First-principles data

compound & space group & case & functional & result \\
\hline
AgNaF$_{4}$ & #140 & - & r²SCAN & formation energy per atom -1.9 eV per atom \\
AuAsSe & #29 & at a temperature of 300 K & r2SCAN+rVV10 & lattice contribution to the thermal conductivity along a within one grain of size 100 nm 0.67 W/m-K; intragranular κ$_{lat}$ along the b axis (grain size 100 nm) 6.9 W/m-K; lattice contribution to the thermal conductivity along c within one grain of size 100 nm 5.8 W/m-K \\